hexagonal IrAl₃ (P6₃/mmc), Al_Ir–V_Ir defect complex | RPBE (remark: the same calculation in r2SCAN missed its lab check on diffusion in compounds; its lowest form is Al vacancy plus 2 × Al on Ir's site; a lower path may exist; may depend on the cell's size; may not be converged with the cell's size; the crystal distorts easily, so it may depend on the cell) | E_m in the basal plane: 3.46 eV | migration energy in the basal plane, referenced to the lowest-energy metastable state on the migration path: 2.67 eV | transition-state energy for basal-plane migration, referenced to the unreconstructed defect: 2.99 eV | activation energy for migration along [001]: 3.46 eV | diffusion barrier along [001] with the lowest metastable state along the pathway as the energy zero: 2.67 eV | energy of the saddle point for c-axis diffusion above the unreconstructed defect configuration: 2.99 eV
cubic ruthenium aluminide (Pm3̄m), vacancy-assisted vanadium migration, from substitutional V on the Ru sublattice plus an Ru vacancy, the most stable pair having V on an Al site | PBEsol on r²SCAN geometries (remark: not checked against measurements; an upper bound; activation energies built on it missed their lab check) | migration barrier in all three dimensions: 2.23 eV | highest transition-state energy among the impurity hops, referenced to the ground-state impurity–vacancy complex: 1.88 eV
diffusion of the Si vacancy along the coincidence interface of B20 CoSi(001) with Ta-terminated WC-type TaN(0001), matched at 8:21 surface cells, rotated by 0°, TaN strained by -0.5% and -1.5% | GGA-PBEsol (remark: the same calculation in r2SCAN missed its lab check; an idealized interface; not relaxed in its magnetic state; the interface was relaxed in a higher electronic state) | barrier height for diffusive migration along [100]: 2.21 eV | barrier height for diffusive migration along [010]: 2.21 eV | minimum migration barrier over directions, relative to the bulk value: 1.18 eV | migration barrier in the easiest direction minus the bulk's, plus the segregation energy: -0.51 eV
TiC (Fm-3m), Ti migration by the vacancy mechanism, self-diffusion | optB86b-vdW on r²SCAN geometries (remark: not checked against measurements; a lower path may be missing; activation energies built on it missed their lab check) | migration barrier in all three dimensions: 4.68 eV